{"formula": "amorphous InGaZnO4 of low density (4.75 g/cm³)", "case": "In atom (neighbours O at 2.06, 2.11, 2.11, 2.20 and 2.23 Å; nearest metal Ga at 3.02 Å; 2.31 Å from the defect) at an O vacancy (charge +1; the missing O was bonded to 2 In and 1 Ga; nearest metals Ga at 1.7 Å, In at 2.3 Å, In at 2.3 Å, Ga at 3.3 Å and Zn at 3.3 Å)", "xc": "r2SCAN", "remark": "not checked against measurements; a learned potential made the glass; this method's Ga and In couplings were 30 to 70% too small in two measured radicals; the isotropic part lacks core polarization; this form is never the stable one in HSE06", "¹¹⁵In Fermi contact hyperfine coupling [MHz]": 269, "smallest-magnitude principal value of the ¹¹⁵In hyperfine tensor [MHz]": 265, "¹¹⁵In hyperfine coupling tensor principal component (intermediate in magnitude) [MHz]": 266, "principal value of A(¹¹⁵In) with the largest magnitude [MHz]": 276}